DFT results

The reaction Ge-Se + HCl → Ge-Cl + H-Se of one molecule with one Ge-Se bond in vitreous GeSe₂ (at one 2.36 Å bond picked as typical, with the attacked Ge bonded to 4 Se, and the leaving Se to 2 Ge at an angle of 102° to the bond) was studied in PBE0-D3(BJ) on r2SCAN+rVV10 geometries (remark: barely checked against measurements; a learned potential made the glass; probably about 0.2 eV too low, to judge by coupled cluster on molecules), where its ΔE‡ (relative to the separated gas molecule and glass) equals 1.13 eV and its activation energy Ea from the lowest-energy pre-reaction state at the bond equals 0.80 eV.
Within r2SCAN, a Sn–H defect pair (Sn_In–Hᵢ) in indium phosphide (charge 0, C3v symmetry, local vibrational mode: the 2nd highest of 4, a bend or wag of H across its bond to P, 2-fold degenerate) is found to have a harm. freq. of 773 cm^-1, a harmonic wavenumber for a supercell of 64 lattice sites with single-k-point sampling of 773 cm^-1 and a harmonic frequency with the defect's H replaced by D of 556 cm^-1.
A Ta–Y defect pair (Ta_Hf–Y_Hf) in monoclinic hafnium oxide (in its lowest form at each charge) was studied in HSE06 (remark: its two charges lie on unlike sites or axes; not checked against measurements), where its acceptor ionization energy (0/−) equals 4.79 eV, its pressure coefficient of the (0/-1) charge transition level with respect to the valence band edge equals 12 meV/GPa and its ∂(E_CBM − ε(0/-1))/∂P equals -12 meV/GPa.
A Sc–F defect pair (Sc_Si–Fᵢ) in 4H-silicon carbide (4H polytype, charge -2, on the Si site with 4 C at 1.88 to 1.89 Å) was studied in r2SCAN (remark: such values missed their lab check), where its C 1s ΔBE (initial state, defective minus perfect crystal, 2-atom average at 1.9 Å from the defect center) equals -2.08 eV, its Si 2p ΔBE (initial state, defective minus perfect crystal, 2-atom average at 2.2 Å from the defect center) equals -0.70 eV, its defect-induced change in the 1s binding energy of one carbon atom 2.4 Å from the center of the defect (initial-state model, relative to the perfect crystal) equals -1.00 eV, its Si 2p ΔBE (initial state, defective minus perfect crystal, 2-atom average at 2.6 Å from the defect center) equals -0.84 eV, its initial-state C 1s ΔBE referenced to the defect-free host (1 atom, distance to defect center 2.8 Å, algebraic minimum over 2 nonequivalent sites at that distance) equals -1.63 eV and its initial-state C 1s core-level binding energy shift relative to the pristine crystal for an atom 2.8 Å from the defect center (higher value of 2 inequivalent site types at that distance) equals -0.75 eV.
Within HSE06, a C–Mg defect pair (C_O–Mg_Ga) in beta-gallium oxide [C2/m] (charge 0, spin 1/2, on the O site with 3 Ga at a mean 1.91 Å and the Ga site with 6 O at a mean 2.00 Å, about C1 symmetry, nucleus: Ga with 5 O at 1.97 to 2.08 Å and 1 C at 2.02 Å, 2.02 Å from the atom with the most spin) is found to have a ⁶⁹Ga quadrupole coupling constant of -31.4 MHz, an asymmetry of the EFG tensor of 0.28, a spin-up minus spin-down electron count in the atom's Voronoi cell of 0.009 electrons, a s-orbital spin population in the atom's PAW sphere of -0.002 electrons, a spin-up minus spin-down p occupation in the atom's PAW sphere of 0.001 electrons and an atomic d spin population ρd (PAW sphere) of 0.006 electrons.
Hf on Al's site next to interstitial H in alpha-Al2O3 [R-3c] (charge +1, spin 1/2, about C1 symmetry, nucleus: Al with 6 O at 1.84 to 2.01 Å, 3.49 Å from the atom with the most spin) was studied in PBEsol on HSE06 geometries (remark: this charge is never the stable one), where its ²⁷Al quadrupolar coupling constant equals 2.80 MHz and its spin-up minus spin-down electron count in the atom's Voronoi cell equals 0.004 electrons.
Within PBEsol on r2SCAN geometries, In on Ta's site in amorphous Cu50Ta50 (mean over sites) (remark: not checked against measurements; a learned potential made the glass; only 2 sites gave a value; sites were chosen for an easy hop of the host's atom) is found to have a defect-pair binding energy with a neighbouring V_Ta (positive: attractive, negative: repulsive) of 0.45 eV and a jump barrier into an adjacent tantalum vacancy of 0.14 eV.
Within r2SCAN with half a core hole, an O atom (of a hydroxyl; neighbours In at 2.13 Å (which has 6 O), In at 2.13 Å (5 O); H at 0.972 Å; 0.97 Å from the defect) at interstitial H (charge +1; as a hydroxyl; nearest metals In at 2.6 Å, In at 2.7 Å, Zn at 2.8 Å, Zn at 3.0 Å and In at 3.1 Å) in reduced-density amorphous InGaZnO₄ (ρ = 5.53 g cm⁻³) (1 eV broadening, energy scale calibrated to ZnO's measured peak) (remark: not checked against measurements; a learned potential made the glass) is found to have an O K-edge absorption cross section at the 1st of 2 peaks of 1.11 Mb and a peak absorption cross section at the oxygen K edge (2nd peak out of 2) of 1.11 Mb.
interstitial hydrogen in amorphous tin zinc oxide (Sn:Zn = 1:2) was studied in DD-PBE0 (remark: a learned potential made the glass; not checked against measurements), where its site-to-site standard deviation of the minimum single-hop proton migration barrier to another O, q = +1 equals 0.32 eV.
A Cl atom (in BCl2; bonded to B; one of 2 alike) of reacted BCl3 (split into BCl2F (with F from the slab, with no bond to the surface) and Cl (on Al)) on AlN(10-10), with one F on each top Al and one H on each top N (coverage 1.08 per nm²) was studied in PBEsol ΔSCF on r2SCAN+rVV10 geometries (remark: not checked against measurements; other products may be lower), where its Cl 2p3/2 XPS chemical shift referenced to the Cl atom bonded to B in the free BCl₃ molecule equals -0.53 eV.
The band of the antisymmetric Si-O stretch of O bonded to two Si (mixed with the rock of CH3 bonded to N; antisymmetric N-C stretch of CH3 bonded to N; one mode per cell) at the reacting site after the step O-H* + SiMe2(NMe2)2 → O-SiMe(NMe2)2* + CH4 on amorphous SiO2 with 4.1 OH per nm² (1.5 nm² cell) was studied in r2SCAN+rVV10 (remark: not checked against measurements; one small patch, and a learned potential made the glass; the product may have lower forms), where its IIR per cell (E ⊥ surface) equals 68 km/mol.
Zr(NMe2)4 adsorbed on Si(111), with one Cl on each top Si atom (coverage 0.87 per nm², intact) was studied in RPBE-D3//r2SCAN+rVV10 (remark: not checked against measurements; the gap nearly closes, so it's sensitive to the cell and method), where its adsorbate binding energy Eb (more negative = stronger binding) equals -0.62 eV.